With scalar-relativistic PBE0, we obtain for an isolated neutral Re–Os atom pair (lowest-energy state found, zero impact parameter, as a function of c.m. collision energy) (remark: not checked against measurements; lacks spin-orbit coupling, which matters here) a minimum interatomic separation R_min in a collision at 1 eV of 1.729 Å, a minimum interatomic separation R_min in a collision at 3 eV of 1.680 Å, a minimum interatomic separation R_min in a collision at 10 eV of 1.572 Å, a minimum interatomic separation R_min in a collision at 30 eV of 1.416 Å and a minimum interatomic separation R_min in a collision at 100 eV of 1.203 Å.

Calculations on an isolated neutral Ta–Pb atom pair (lowest-energy state found, zero impact parameter, as a function of c.m. collision energy) with scalar-relativistic MP2 (remark: not checked against measurements; lacks spin-orbit coupling, which matters here; less sure, as one determinant describes the pair poorly) yield a minimum interatomic separation R_min in a collision at 30 eV of 1.573 Å.

With scalar-relativistic Hartree-Fock, we obtain for an isolated pair of neutral Os and Hg atoms (lowest electronic state found, head-on collision, by centre-of-mass energy) (remark: not checked against measurements) a minimum interatomic separation R_min in a collision at 300 eV of 1.029 Å, a minimum interatomic separation R_min in a collision at 1000 eV of 0.785 Å and a minimum interatomic separation R_min in a collision at 3000 eV of 0.592 Å.